Computed values

1. aqueous etching reaction in which HF acts with H3PO4 to split the Si–N bond of Si(NH2)2(OH)-NH2 (a model cluster for Si3N4), reactants plus 3 explicit H2O, preformed etchant complex conc. 1 M, associative mechanism: ωB97M-V/SMD//B3LYP-D4 (remark: this method missed its lab check) SCF energy of TS6 relative to the separated reactants, Si-N bond rupture -181.5 kJ mol⁻¹, electronic energy of the product complex relative to the isolated reactants -226.3 kJ mol⁻¹